Calculated properties

[HSE06] beta-N4Si3 [No. 176], O(N)–O(N) center: net spin moment (charge +2) = 0 μB, net spin moment (charge 0) = 0 μB
[r2SCAN] Bi4O7 [No. 2], (110) surface, outermost layer Bi, subsurface O: surface energy = 0.42 J/m²
[r2SCAN] B2FeMn2 [No. 127], (201) surface, outermost layer B, subsurface Mn: work function = 4.64 eV
[r2SCAN+U] FMnO4P [No. 2], (100) surface, outermost layer a half-occupied layer of Mn, subsurface F, from the bulk band edges: electron affinity = 7.26 eV
[r2SCAN] Ag3Sn0.75Sb0.25 [No. 59], random substitutional alloy: mixing energy = -2.4 meV/atom, interaction parameter = -0.051 eV per shared site, density = 9.69 g/cm³, volume above Vegard's law = 0.0 %
[r2SCAN] omeiite (As2Os), (110) surface, outermost layer As, subsurface As and 2 Os: surface energy = 1.67 J/m²
[r2SCAN] Ag [No. 225], vacancy-assisted diffusion of substitutional Mg on Ag sites, fcc: migration barrier (in all three dimensions) = 0.59 eV, top of the highest hop in which the guest moves = 0.41 eV, activation energy of diffusion = 1.44 eV, vacancy formation energy = 0.86 eV, solute-vacancy binding energy (positive if they attract) = 0.01 eV
[r2SCAN] Ag2F3O2 [No. 2], (001) surface, outermost layer O, subsurface O and, on the other side, outermost layer F, subsurface Ag: mean surface energy = 0.11 J/m², mean tensile surface stress averaged over directions = 0.1 N/m
[r2SCAN] alpha-O7V2Zn2: formation energy = -2.24 eV per atom
[r2SCAN] MnP-type GePd [No. 62], (101) surface, outermost layer Ge, subsurface Ge and 2 Pd: outer atoms move out from slab middle (Ge) = -0.10 Å
[r2SCAN with HSE06 band edges] Cu6S8SnW [No. 216], point defect W(Sn), in the growth regime where the defect forms most readily (remark: further charges may be stable): formation energy with Fermi level at valence band top (charge +2) = -0.32 eV, formation energy with Fermi level at valence band top (charge +1) = 0.28 eV, formation energy with Fermi level at valence band top (charge 0) = 1.27 eV
[r2SCAN] CuO3Y [No. 57], (100) surface, outermost layer YO2, subsurface O: surface energy = 1.07 J/m²
[r2SCAN with HSE06 band edges] m-O2Zr, point defect Al(i) (remark: further charges may be stable): zero phonon line (hole capture at charge +2) = 4.19 eV, relaxation energy (hole capture at charge +2) = 0.93 eV, mean phonon energy (hole capture at charge +2) = 75 meV, lower bound on the Huang Rhys factor (hole capture at charge +2) = 12.4, classical barrier to nonradiative capture (hole capture at charge +2) = 2.88 eV, emission peak if radiative (hole capture at charge +2) = 3.26 eV
[r2SCAN with HSE06 band edges] ordered Sc2Se0.5S2.5 [No. 12], point defect Mg(Sc), Wyckoff position 4i (0.49, 0, 0.73) (remark: further charges may be stable): transition level above valence band (0/-1) = 0.30 eV, transition level below conduction band (0/-1) = 0.69 eV
[HSE06] O5Sc2Se [No. 14], (100) surface, outermost layer O, subsurface Se, from the bulk band edges: electron affinity = 1.70 eV
[HSE06] BeP2 [No. 15], point defect S(P), frac. coords [0.17, 0.06, 0.92], Wyckoff symbol 8f (remark: further charges may be stable): transition level above valence band (+1/0) = 0.99 eV, transition level below conduction band (+1/0) = 0.56 eV